Computed values

Formula  System  Theory  Remark  Result
α-cristobalite SiO2(101) with 4.9 single silanols per nm²  C atom (in C7H12NZr; bonded to H, 2 C and Zr; one of 5 alike) of the adsorbed product of the step O-Zr(C5H5)(NMe2)2* → O-ZrH(C5H5)(NMe2)* + MeN=CH2 (earlier: ZrCp(NMe2)3 binds at O-H and loses NMe2 as HNMe2), coverage 0.61 per nm²  r2SCAN on r2SCAN+rVV10 geometries  the product may have lower forms  atoms-in-molecules (AIM) charge on C in the ground state -0.17 e; final-state Bader charge of C, including the core-hole charge -1.27 e; Bader electrons gained by the adsorbate upon core-hole creation (overestimates the charge transfer) 0.10; difference between the highest and lowest initial-state C 1s shifts of like atoms 0.14 eV
Ru(0001) fully covered with fcc-site H  C atom (bonded to 3 H and N; one of 8 alike) of intact adsorbed Zr(NMe2)4, at a coverage of 0.99/nm²  r2SCAN on r2SCAN+rVV10 geometries  partly dissociated, with a bond stretched by over 18%; a bond of the surface opens  atoms-in-molecules (AIM) charge on C in the ground state 0.40 e; final-state Bader charge of C, including the core-hole charge -0.75 e; Bader electrons gained by the adsorbate upon core-hole creation (overestimates the charge transfer) 0.47; difference between the highest and lowest initial-state C 1s shifts of like atoms 0.44 eV
Mo(110) with half a monolayer of O adsorbed at three-fold hollows in a (2×1) pattern  C atom (bonded to 3 H and C; C-C 1.52 Å; one of 2 alike) of intact adsorbed GaEt3, at a coverage of 0.89/nm²  r2SCAN on r2SCAN+rVV10 geometries  at best metastable, as a reacted form is lower  atoms-in-molecules (AIM) charge on C in the ground state 0.01 e; final-state Bader charge of C, including the core-hole charge -1.08 e; Bader electrons gained by the adsorbate upon core-hole creation (overestimates the charge transfer) 0.33; difference between the highest and lowest initial-state C 1s shifts of like atoms 0.10 eV
amorphous HfO2 with 6.7 OH per nm²  C atom (bonded to 3 H and C) of intact adsorbed SiMe3(OEt), coverage 0.84 per nm²  r2SCAN on r2SCAN+rVV10 geometries  one small patch, and a learned potential made the glass  atoms-in-molecules (AIM) charge on C in the ground state -0.04 e; final-state Bader charge of C, including the core-hole charge -1.10 e; Bader electrons gained by the adsorbate upon core-hole creation (overestimates the charge transfer) 0.10